harmonic transition-state theory on RPBE//rev-vdW-DF2 gives the reaction cyclo[C(CHCH)CCCHCH]* + O* → cyclo[C(CHC)CCCHCH]* + OH* on Ru(10-15) a log10 of the site-normalized forward rate constant in s⁻¹ at unit coverages, 200 °C of -0.9, a log10 of the site-normalized forward rate constant in s⁻¹ at unit coverages, 300 °C of 1.6, a log10 of the site-normalized forward rate constant in s⁻¹ at unit coverages, 400 °C of 3.4 and a log10(k_rev/s⁻¹) at 300 °C, per site at unit coverages of 1.1. harmonic transition-state theory on rev-vdW-DF2 predicts that the elementary step CH3NC* + * → CH2NC* + H* on Mo(111) (remark: this method missed its lab check on barriers) has a log10 k_fwd (s⁻¹) at 200 °C of 6.4, a log10 k_fwd (s⁻¹) at 300 °C of 7.5, a log10 k_fwd (s⁻¹) at 400 °C of 8.2 and a log10(k_rev/s⁻¹) at 300 °C, per site at unit coverages of 5.9. harmonic transition-state theory on r2SCAN+rVV10//rev-vdW-DF2 gives the reaction Zn(acac)* → Zn* + acac* on Rh(111) (acac: acetylacetonate) (remark: the same calculation in rev-vdW-DF2 missed its lab check on barriers; the slab's lower magnetic state isn't used) a log10 k_fwd (s⁻¹) at 200 °C of 7.6, a log10 k_fwd (s⁻¹) at 300 °C of 8.4, a log10 k_fwd (s⁻¹) at 400 °C of 9.0 and a log10(k_rev/s⁻¹) at 300 °C, per site at unit coverages of 9.8. harmonic transition-state theory on optB88-vdW//rev-vdW-DF2 predicts that the reaction chd* → cyclo[CH2CHCHCHCHCH]* + H* on Ir(211) (chd: 1,3-cyclohexadiene) (remark: the same calculation in rev-vdW-DF2 missed its lab check on barriers) has a log10 k_fwd (s⁻¹) at 200 °C of 7.4, a log10 k_fwd (s⁻¹) at 300 °C of 8.3, a log10 k_fwd (s⁻¹) at 400 °C of 9.0, a log10(k_rev/s⁻¹) at 300 °C, per site at unit coverages of 4.1 and a log10 γ at 300 °C, γ = reaction probability per gas-surface collision of 0.0.